Computed values

1. ZrNb2Fe4Co (space group No. 160), double counting: fixed, bands: pbesol, kelvin: 600: PBEsol+DMFT at 600 K with a fixed double counting, paramagnetic DMFT bandgap Eg in the PM phase 0.0 eV, m*/m_band (DMFT) 1.96, DMFT Sommerfeld coefficient Cel/T per formula unit 63.9 mJ/(mol K²), largest screened local moment along one axis from paramagnetic DMFT 0.97 μB, largest equal-time local moment ⟨m_z²⟩^(1/2) from dynamical mean-field theory (DMFT) 2.05 μB
2. Bi2ZnFeTe5 (space group No. 2): r2SCAN+rVV10 ρ_calc 6.83 g/cm3, formation energy with respect to competing phases 35 meV atom⁻¹, cohesive energy (E_coh) 2.95 eV per atom
3. Sc9O3N7 (space group No. 8): r²SCAN ρ_calc 4.09 g/cm3, formation energy with respect to competing phases 61 meV atom⁻¹, cohesive energy (E_coh) 6.68 eV per atom
4. V3FeCoPd2Zn (space group No. 99): r²SCAN modulus of rigidity 77 GPa, E 200 GPa
5. YCrNbO7 (space group No. 14): r2SCAN+rVV10 enthalpy of formation -2.7 eV per atom
6. Zn3O2Te (space group No. 1), non-spin-polarized: r2SCAN+rVV10 ρ_calc 5.75 g/cm3, cohesive energy (E_coh) 3.44 eV per atom
7. Li2CaNiO3 (space group R3m): r²SCAN (remark: the magnetic order is undecided) maximum on-site magnetic moment 1.64 μB, saturation magnetic polarisation Js 0.34 T, min(E_non-FM) − EFM 0.0 meV per magnetic atom
8. Si3BN5 (space group No. 174): r²SCAN computed Eg 2.8 eV
9. κ-Ga2O3 (space group Pna21), no spin: r²SCAN ρ_calc 6.13 g/cm3, cohesive energy (E_coh) 4.91 eV per atom; vs expt.: Ga2O3 (C2/m): cohesive energy = 4.94 eV per atom (heats of formation); Ga2O3 (alpha, R-3c): density = 6.44 g/cm³
10. Ba4Ca2In4NOF25 (space group Pm): r²SCAN atomic volume 14 Å³ per atom
11. MoNi (space group No. 129), (101) surface, non-spin-polarized: r²SCAN work function Φ 4.5 eV
12. Sr2Mn2P2NH (space group No. 63): r²SCAN computed Eg 1.0 eV